{"formula": "gas-phase reaction [ZnMeBr]2 → 2 ZnMeBr", "xc": "ωB97M(2)//PBE0-D3(BJ)", "remark": "not checked against measurements", "ΔH_298K of dissociation [kJ/mol]": 58.0}
{"formula": "the gas-phase reaction [AgH]2 → 2 AgH", "xc": "ωB97M-V//PBE0-D3(BJ)", "remark": "not checked against measurements", "ΔH_298K of dissociation [kJ/mol]": 106.0, "ΔG (298 K, 1 bar) [kJ/mol]": 73, "ΔG (500 K, 1 bar) [kJ/mol]": 50, "ΔG (700 K, 1 bar) [kJ/mol]": 28}
{"formula": "gas-phase reaction [InH2(SH)]2 → 2 InH2(SH)", "xc": "ωB97M-V//PBE0-D3(BJ)", "remark": "not checked against measurements", "ΔH_298K of dissociation [kJ/mol]": 137.5, "ΔG (298 K, 1 bar) [kJ/mol]": 84, "ΔG (500 K, 1 bar) [kJ/mol]": 46, "ΔG (700 K, 1 bar) [kJ/mol]": 10}
{"formula": "gas-phase reaction [BMe2(NMe2)]2 → 2 BMe2(NMe2)", "xc": "r²SCAN-D4//PBE0-D3(BJ)", "remark": "not checked against measurements", "ΔH_298K of dissociation [kJ/mol]": 36.4}
{"formula": "gas-phase reaction [GaHMe2]2 → 2 GaHMe2", "xc": "PBE0-D3(BJ)", "remark": "not checked against measurements", "ΔH_298K of dissociation [kJ/mol]": 104.3, "reaction entropy at a temperature of 298 K and a pressure of 1 bar [J/(mol K)]": 184}
{"formula": "gas-phase reaction [Cd(OEt)2]2 → 2 Cd(OEt)2", "xc": "CCSD(T)//PBE0-D3(BJ)", "remark": "not checked against measurements", "ΔH_298K of dissociation [kJ/mol]": 160.1}
{"formula": "gas-phase reaction W2O2F8 → 2 WOF4", "xc": "RPBE//PBE0-D3(BJ)", "remark": "not checked against measurements", "dissociation enthalpy (T = 298 K) [kJ/mol]": -5.7}
{"formula": "gas-phase reaction [NbBr5]2 → 2 NbBr5", "xc": "PBE0-D3(BJ)", "remark": "not checked against measurements", "ΔH_298K of dissociation [kJ/mol]": 55.1, "reaction entropy at a temperature of 298 K and a pressure of 1 bar [J/(mol K)]": 194}
{"formula": "the gas-phase reaction [La(SMe)3]2 → 2 La(SMe)3", "xc": "CCSD(T)//PBE0-D3(BJ)", "remark": "not checked against measurements", "ΔH_298K of dissociation [kJ/mol]": 289.4}
{"formula": "the gas-phase reaction Co2Cl4 → 2 CoCl2", "xc": "ωB97M-V//PBE0-D3(BJ)", "remark": "not checked against measurements; spin-contaminated; a ground state's spin is unsure", "dissociation enthalpy (T = 298 K) [kJ/mol]": 121.9}
{"formula": "the gas-phase reaction [InCl2(NEt2)]2 → 2 InCl2(NEt2)", "xc": "ωB97M(2)//PBE0-D3(BJ)", "remark": "not checked against measurements", "ΔH_298K of dissociation [kJ/mol]": 263.1}
{"formula": "gas-phase reaction [Cd(NMe2)2]2 → 2 Cd(NMe2)2", "xc": "r²SCAN-D4//PBE0-D3(BJ)", "remark": "not checked against measurements", "ΔH_298K of dissociation [kJ/mol]": 128.4}